Relaxed structures from a DFT study of these cases:
- a Si dangling bond (backed by three N) with B in place of the Si near the interface of Si3N4 on the polar faces of Al0.25Ga0.75N
- a Si dangling bond (backed by three N) near the interface of Si3N4 on the polar faces of Al0.25Ga0.75N

They can include metastable forms and reference structures, such as a clean host or a free molecule. Learned potentials proposed many of the starting structures, and made any amorphous part.

A periodic cell (Al20BGa55H20N146Si49), relaxed in r2SCAN:
291
Lattice="11.4786 0 0 -0.4415 11.4701 0 -0.3003 -0.2072 23.7841" pbc="T T T"
H 7.261 10.325 0.012
N 10.2 1.2 0.47
N 0.046 6.628 0.535
N 9.172 4.405 0.673
N 6.993 1.978 0.775
N 3.836 2.713 0.827
N 0.752 3.519 0.832
N 6.089 5.027 0.767
N 2.126 8.896 0.834
N 10.563 9.679 0.811
N 4.31 11.074 0.764
N 1.637 0.414 0.938
N 3.102 5.804 0.94
N 8.305 7.368 0.913
N 5.245 8.04 0.905
N 7.469 10.421 0.996
Ga 8.743 2.497 1.238
Al 0.407 1.677 1.349
Ga 10.141 7.855 1.324
Al 9.25 10.968 1.305
Ga 6.538 0.277 1.42
Ga 3.363 0.89 1.426
Ga 5.691 3.187 1.391
Ga 2.581 4.095 1.449
Ga 10.951 4.868 1.392
Ga 7.835 5.571 1.44
Al 4.763 6.268 1.447
Ga 1.793 7.047 1.371
Al 0.841 10.186 1.407
Ga 6.988 8.631 1.535
Ga 3.903 9.329 1.488
N 8.79 2.514 3.247
N 9.227 10.936 3.224
N 0.357 1.753 3.265
N 10.963 4.844 3.304
N 10.102 7.841 3.285
N 0.86 10.074 3.317
N 6.526 0.205 3.366
N 3.491 0.952 3.375
N 5.662 3.319 3.35
N 2.575 4.055 3.398
N 7.824 5.546 3.363
N 4.823 6.328 3.368
N 1.735 7.111 3.367
N 6.947 8.612 3.444
N 3.896 9.319 3.414
Ga 1.684 0.444 3.913
Ga 10.097 1.24 3.936
Ga 6.997 2.013 3.927
Ga 9.201 4.285 3.947
Al 3.04 5.827 3.921
Ga 10.546 9.648 3.924
Ga 3.901 2.752 3.982
Ga 0.803 3.517 3.96
Al 6.086 5.055 3.969
Ga -0.034 6.607 3.986
Ga 8.331 7.342 3.971
Al 5.215 8.078 4.009
Al 2.135 8.855 3.991
Ga 7.455 10.433 3.964
Ga 4.343 11.142 4.029
N 2.994 5.843 5.847
N 1.69 0.459 5.887
N 10.094 1.226 5.889
N 6.985 1.956 5.898
N 3.892 2.749 5.925
N 0.771 3.543 5.916
N 9.25 4.299 5.897
N 6.103 5.042 5.855
N -0.034 6.557 5.938
N 8.333 7.359 5.908
N 5.188 8.129 5.889
N 2.161 8.851 5.894
N 10.533 9.65 5.877
N 7.419 10.454 5.916
N 4.366 11.128 5.981
Al 6.544 0.212 6.528
Ga 8.759 2.498 6.509
Ga 5.666 3.258 6.53
Ga 2.566 4.05 6.521
Al 10.979 4.801 6.52
Ga 7.87 5.556 6.494
Ga 4.77 6.319 6.515
Al 1.717 7.094 6.49
Ga 10.11 7.872 6.53
Ga 6.974 8.642 6.501
Al 3.889 9.364 6.521
Ga 0.828 10.144 6.547
Ga 9.208 10.915 6.539
Ga 3.45 0.963 6.559
Ga 0.382 1.737 6.555
N 6.532 0.214 8.432
N 10.987 4.791 8.416
N 7.822 5.553 8.43
N 1.719 7.096 8.38
N 6.94 8.624 8.445
N 3.915 9.327 8.412
N 3.416 1.001 8.523
N 0.413 1.7 8.527
N 8.753 2.502 8.451
N 5.625 3.283 8.488
N 2.605 4.006 8.483
N 4.821 6.315 8.475
N 10.101 7.91 8.472
N 0.841 10.19 8.522
N 9.208 10.913 8.491
Ga 9.194 4.311 9.028
Al 6.101 5.032 9.048
Ga -0.045 6.602 9.031
Ga 8.31 7.359 9.015
Al 5.216 8.09 9.029
Ga 10.083 1.235 9.108
Ga 6.976 1.997 9.089
Al 3.892 2.756 9.101
Ga 0.835 3.517 9.133
Ga 3.013 5.815 9.091
Ga 2.147 8.855 9.116
Ga 7.423 10.407 9.082
Ga 4.303 11.133 9.062
Al 1.712 0.453 9.168
Ga 10.554 9.691 9.191
N 6.12 5.001 10.941
N 8.336 7.38 10.925
N 5.203 8.088 10.916
N 3.894 2.765 11
N 9.186 4.313 10.951
N 2.953 5.844 11.04
N -0.027 6.642 10.954
N 7.424 10.41 11.044
N 4.254 11.048 11.003
N 1.68 0.454 11.094
N 10.062 1.296 11.053
N 7.032 1.981 11.06
N 0.808 3.497 11.134
N 2.169 8.804 11.086
N 10.55 9.753 11.211
Ga 10.956 4.868 11.535
Ga 6.457 0.167 11.584
Al 8.779 2.579 11.578
Ga 5.662 3.229 11.627
Ga 7.852 5.619 11.583
Ga 4.774 6.273 11.552
Ga 10.089 7.9 11.61
Ga 6.976 8.596 11.565
Al 3.919 9.267 11.608
Ga 3.469 0.969 11.709
Al 0.344 1.707 11.655
Al 1.656 7.069 11.689
Ga 2.595 4.058 11.781
Ga 9.123 11.026 11.757
Ga 0.935 10.118 11.871
H 0.222 1.509 13.233
H 3.717 1.126 13.287
N 6.085 0.009 13.414
N 8.933 2.947 13.384
N 4.996 6.112 13.448
N 10.774 5.205 13.464
N 8.057 5.768 13.499
N 9.973 7.821 13.504
N 6.968 8.283 13.454
N 1.368 7.152 13.568
N 4.043 8.693 13.557
N 5.566 3.143 13.72
N 2.941 4.28 13.655
N 9.014 -0.001 13.799
N 1.561 9.834 13.82
H 6.538 3.394 13.938
H -0.032 4.541 13.879
Si 9.129 4.566 13.943
Si 8.38 7.41 14.013
Si 5.474 7.619 14.041
H 4.245 9.627 13.953
Si -0.242 6.845 14.142
Si 4.546 4.658 14.205
H 0.434 2.657 14.294
Si 2.366 8.346 14.322
Si 5.594 1.343 14.44
H 9.312 10.973 14.353
Si 6.948 11.185 14.477
Si 8.829 1.724 14.564
N 0.541 3.394 15.005
N 7.249 1.385 15.138
Si 2.163 3.904 15.119
Si 0.879 10.603 15.114
N 1.515 0.805 15.379
N 10.652 10.652 15.533
N 9.178 4.313 15.611
N 3.361 2.742 15.703
N 8.442 7.835 15.723
N 4.65 0.466 15.764
N 10.086 1.841 15.766
N 5.673 7.654 15.753
N 6.577 10.178 15.779
N 4.705 4.84 15.935
N -0.436 6.781 15.902
Si 10.604 3.463 16.027
N 2.794 8.055 16.011
Si -0.111 0.812 16.135
Si 3.016 1.18 16.138
H 8.971 5.078 16.24
N 1.944 5.262 16.247
Si 7.021 8.589 16.282
Si 4.361 7.937 16.748
Si 4.541 3.348 16.825
Si 9.739 7.556 16.81
N 1.258 10.02 16.758
Si 5.265 10.871 16.776
H 6.427 2.066 16.895
Si 3.444 5.396 17.049
Si 0.493 5.759 17.006
Si -0.396 10.196 17.153
Si 2.497 9.173 17.45
N 4.235 9.586 17.385
N 11.072 4.221 17.462
N 5.707 2.372 17.556
N 2.596 1.351 17.788
N 10.273 8.916 17.809
N -0.166 0.327 17.858
N 4.061 6.703 17.946
N 6.864 0.126 18.024
N 3.502 4.006 18.047
N 9.315 6.442 18.042
N 7.086 8.766 17.987
H 2.029 0.619 18.191
N 0.606 6.768 18.436
H 8.717 2.175 18.514
Si 7.374 10.357 18.728
Si 2.688 2.731 18.79
Si 10.061 3.922 18.89
Si 5.942 1.307 19.001
N 9.618 2.245 18.982
B 8.299 5.989 18.98
N 8.38 4.576 19.201
Si 10.589 6.537 19.247
N 2.121 8.849 19.19
Si 10.344 0.712 19.27
N 8.976 10.687 19.369
Si 6.56 8.075 19.528
Si 10.114 9.314 19.513
Si 4.28 6.285 19.666
N 5.021 -0.05 19.815
N 1.318 3.03 19.82
Si 1.615 7.273 19.794
N 10.952 4.989 19.928
N 3.84 2.301 19.968
N 5.41 4.928 20.016
N 7.573 6.786 20.005
N 2.569 5.863 20.119
N 4.949 7.899 20.12
N 6.44 2.551 20.184
N 9.929 7.794 20.21
N 6.666 9.716 20.162
Si 7.083 4.175 20.257
N 2.162 0.323 20.361
Si 1.734 10.068 20.43
Si 1.141 4.654 20.466
N -0.012 9.904 20.451
Si 3.799 0.742 20.643
Si 4.917 3.376 20.604
Si 4.82 9.722 20.642
Si 1.139 1.598 20.899
N 10.991 0.949 20.982
H -0.364 10.731 20.951
Si 8.709 7.348 21.322
N 0.725 7.371 21.422
H 0.184 8.235 21.387
N 3.163 9.873 21.512
Si 7.269 10.069 21.763
N 8.383 0.257 22.018
N 7.339 4.373 22.023
N 0.787 4.825 22.181
N 9.562 6.017 22.209
N 8.174 8.695 22.175
N 4.085 0.939 22.326
N 4.518 3.643 22.261
N 5.548 10.141 22.253
H 7.582 0.787 22.385
Si 9.812 1.255 22.367
N 1.672 2.291 22.391
N 10.105 3.035 22.374
H 5.434 6.148 22.402
Si -0.148 6.237 22.5
Si 8.951 4.403 22.681
Si 5.759 4.762 22.797
Si 4.065 10.822 22.797
Si 3.431 2.41 22.89
Si 0.373 3.346 22.891
H 1.901 8.667 23.596
H 10.22 9.45 23.571
H 7.944 7.327 23.686
H 4.974 7.888 23.668

A periodic cell (Al20BGa55H20N146Si49), relaxed in HSE06:
291
Lattice="11.4786 0 0 -0.4415 11.4701 0 -0.3003 -0.2072 23.7841" pbc="T T T"
H 7.283 10.322 0.018
N 10.204 1.201 0.478
N 0.044 6.629 0.53
N 9.173 4.407 0.674
N 6.998 1.977 0.798
N 3.839 2.713 0.828
N 0.755 3.52 0.833
N 6.089 5.027 0.769
N 2.125 8.899 0.846
N 10.566 9.681 0.826
N 4.314 11.071 0.761
N 8.309 7.371 0.917
N 5.247 8.04 0.917
N 1.641 0.414 0.958
N 3.102 5.805 0.962
N 7.474 10.419 1.003
Ga 8.748 2.498 1.245
Ga 10.143 7.856 1.332
Al 9.254 10.969 1.319
Ga 6.542 0.273 1.425
Ga 3.369 0.89 1.429
Al 0.411 1.678 1.358
Ga 5.693 3.189 1.397
Ga 10.954 4.869 1.389
Ga 7.835 5.574 1.44
Ga 1.79 7.049 1.375
Al 0.842 10.188 1.426
Ga 2.583 4.092 1.455
Al 4.764 6.268 1.458
Ga 6.991 8.63 1.544
Ga 3.904 9.329 1.494
N 9.228 10.936 3.236
N 0.359 1.756 3.273
N 8.793 2.515 3.253
N 10.964 4.846 3.304
N 10.103 7.84 3.292
N 0.861 10.075 3.332
N 6.527 0.204 3.371
N 3.496 0.953 3.378
N 5.663 3.32 3.356
N 2.576 4.053 3.403
N 7.826 5.546 3.365
N 4.826 6.328 3.377
N 1.732 7.111 3.371
N 3.897 9.321 3.42
N 6.949 8.612 3.452
Ga 1.688 0.446 3.916
Ga 10.099 1.241 3.942
Ga 6.999 2.012 3.929
Al 3.04 5.828 3.921
Ga 10.547 9.646 3.933
Ga 3.904 2.753 3.987
Ga 0.803 3.521 3.964
Ga 9.203 4.287 3.95
Al 6.089 5.055 3.975
Ga -0.034 6.606 3.992
Ga 8.331 7.34 3.978
Al 5.215 8.078 4.016
Al 2.139 8.852 3.998
Ga 7.454 10.433 3.971
Ga 4.345 11.142 4.035
N 2.995 5.842 5.849
N 1.692 0.46 5.89
N 10.095 1.226 5.894
N 6.986 1.957 5.901
N 3.892 2.749 5.929
N 0.772 3.544 5.919
N 9.25 4.299 5.9
N 6.105 5.042 5.86
N -0.035 6.558 5.942
N 8.333 7.359 5.914
N 5.19 8.128 5.895
N 2.161 8.85 5.9
N 10.533 9.649 5.884
N 7.42 10.454 5.922
N 4.366 11.128 5.986
Al 6.545 0.211 6.532
Ga 8.76 2.498 6.513
Ga 5.665 3.257 6.532
Ga 2.566 4.05 6.522
Al 10.98 4.801 6.525
Ga 7.871 5.557 6.499
Ga 4.77 6.319 6.516
Al 1.718 7.092 6.493
Ga 10.11 7.872 6.536
Ga 6.973 8.643 6.507
Al 3.891 9.363 6.525
Ga 0.829 10.145 6.549
Ga 9.209 10.915 6.545
Ga 3.45 0.963 6.564
Ga 0.383 1.737 6.557
N 6.532 0.214 8.436
N 10.986 4.79 8.421
N 7.822 5.552 8.434
N 1.719 7.094 8.384
N 3.915 9.327 8.416
N 3.417 1 8.525
N 0.412 1.7 8.528
N 8.753 2.501 8.454
N 5.625 3.283 8.49
N 2.605 4.008 8.483
N 4.82 6.314 8.476
N 10.1 7.909 8.478
N 6.94 8.624 8.45
N 0.84 10.189 8.523
N 9.207 10.913 8.497
Ga 9.193 4.31 9.03
Ga -0.045 6.602 9.032
Ga 8.308 7.358 9.021
Al 5.217 8.089 9.031
Ga 10.082 1.234 9.11
Ga 6.975 1.998 9.09
Al 3.891 2.757 9.102
Ga 0.836 3.516 9.133
Al 6.1 5.032 9.051
Ga 3.013 5.815 9.094
Ga 2.147 8.855 9.115
Ga 7.421 10.407 9.087
Ga 4.304 11.132 9.064
Al 1.711 0.452 9.168
Ga 10.553 9.691 9.195
N 6.119 5 10.944
N 8.334 7.38 10.929
N 5.203 8.085 10.919
N 3.893 2.765 11.002
N 9.187 4.314 10.953
N 2.952 5.844 11.041
N -0.029 6.641 10.957
N 7.422 10.409 11.049
N 4.255 11.045 11.004
N 1.678 0.451 11.091
N 10.06 1.295 11.052
N 7.03 1.98 11.06
N 0.809 3.498 11.13
N 2.166 8.804 11.085
N 10.548 9.753 11.215
Ga 10.956 4.866 11.536
Ga 6.456 0.167 11.589
Al 0.345 1.709 11.648
Al 8.778 2.579 11.577
Ga 5.66 3.228 11.626
Ga 7.851 5.618 11.584
Ga 4.772 6.271 11.555
Ga 10.087 7.898 11.614
Ga 6.975 8.594 11.57
Al 3.916 9.263 11.604
Ga 3.467 0.966 11.704
Al 1.653 7.07 11.691
Ga 2.594 4.058 11.782
Ga 9.122 11.028 11.758
Ga 0.932 10.118 11.871
H 0.231 1.511 13.226
H 3.7 1.121 13.286
N 6.085 0.024 13.42
N 8.931 2.948 13.382
N 10.777 5.202 13.465
N 8.059 5.764 13.499
N 4.998 6.103 13.45
N 9.968 7.813 13.507
N 6.964 8.274 13.458
N 1.361 7.156 13.57
N 4.038 8.685 13.557
N 5.56 3.139 13.728
N 2.936 4.283 13.658
N 9.012 0.006 13.804
N 1.556 9.834 13.823
H 6.53 3.394 13.942
H -0.035 4.539 13.886
Si 9.133 4.564 13.938
H 4.244 9.617 13.949
Si 8.376 7.402 14.017
Si 5.47 7.612 14.042
Si -0.248 6.841 14.143
Si 4.539 4.653 14.21
H 0.441 2.66 14.306
Si 2.362 8.349 14.322
Si 5.601 1.353 14.45
H 9.307 10.985 14.359
Si 6.946 11.197 14.482
Si 8.832 1.73 14.566
N 0.545 3.397 15.012
N 7.253 1.391 15.143
Si 2.164 3.913 15.126
Si 0.884 10.605 15.121
N 1.522 0.807 15.384
N 10.658 10.662 15.538
N 9.182 4.311 15.604
N 3.361 2.751 15.704
N 8.438 7.832 15.727
N 4.654 0.48 15.764
N 10.097 1.844 15.754
N 5.67 7.656 15.752
N 6.574 10.183 15.778
N 4.694 4.845 15.938
N -0.443 6.775 15.903
Si 10.601 3.464 16.024
N 2.792 8.059 16.012
Si -0.103 0.82 16.13
Si 3.022 1.189 16.14
H 8.966 5.07 16.236
N 1.939 5.264 16.256
Si 7.018 8.594 16.276
Si 4.36 7.944 16.747
Si 4.535 3.354 16.827
Si 9.739 7.556 16.811
N 1.257 10.025 16.763
Si 5.265 10.879 16.776
H 6.434 2.079 16.91
Si 0.483 5.758 17.009
Si 3.438 5.401 17.053
Si -0.396 10.209 17.157
Si 2.497 9.174 17.445
N 4.23 9.591 17.375
N 11.069 4.217 17.463
N 5.695 2.373 17.553
N 2.598 1.359 17.787
N 10.27 8.923 17.804
N -0.161 0.345 17.858
N 4.057 6.71 17.946
N 6.841 0.129 18.025
N 9.324 6.441 18.047
N 7.084 8.776 17.984
N 3.505 4.013 18.055
H 2.031 0.628 18.187
N 0.606 6.777 18.428
Si 7.366 10.368 18.719
Si 2.704 2.73 18.797
Si 10.067 3.93 18.884
Si 5.918 1.322 18.997
N 9.63 2.261 19.004
B 8.314 5.994 18.989
H 8.643 2.244 19.241
N 8.399 4.59 19.229
N 2.128 8.849 19.185
Si 10.354 0.717 19.27
Si 10.597 6.545 19.251
N 8.975 10.699 19.36
Si 6.563 8.083 19.523
Si 10.111 9.322 19.504
Si 4.277 6.295 19.663
N 5.029 -0.054 19.822
N 1.346 3.033 19.838
Si 1.613 7.276 19.785
N 3.885 2.282 19.945
N 10.97 4.998 19.922
N 5.406 4.938 20.029
N 7.571 6.785 20.001
N 2.57 5.871 20.117
N 4.954 7.907 20.113
N 6.467 2.572 20.172
N 9.924 7.804 20.208
N 6.673 9.721 20.158
Si 7.078 4.221 20.265
N 2.167 0.328 20.357
N -0.005 9.909 20.431
Si 1.74 10.07 20.419
Si 1.15 4.662 20.467
Si 3.805 0.729 20.649
Si 4.934 3.372 20.606
Si 4.827 9.729 20.637
Si 1.145 1.599 20.907
H -0.356 10.731 20.939
N 11.004 0.933 21.003
Si 8.707 7.348 21.317
N 0.714 7.367 21.403
H 0.169 8.226 21.36
N 3.171 9.887 21.501
Si 7.274 10.066 21.76
N 8.397 0.251 22.027
N 7.336 4.388 22.029
N 0.789 4.824 22.181
N 9.562 6.016 22.203
N 8.165 8.687 22.175
N 5.554 10.143 22.247
N 4.084 0.939 22.329
N 4.524 3.634 22.259
H 7.598 0.778 22.393
Si 9.827 1.246 22.383
N 1.678 2.292 22.399
N 10.107 3.03 22.382
H 5.415 6.146 22.408
Si -0.153 6.233 22.49
Si 8.952 4.404 22.684
Si 5.754 4.763 22.8
Si 4.071 10.823 22.793
Si 3.433 2.408 22.892
Si 0.374 3.346 22.892
H 1.892 8.679 23.61
H 10.231 9.459 23.588
H 7.951 7.336 23.692
H 4.977 7.88 23.682
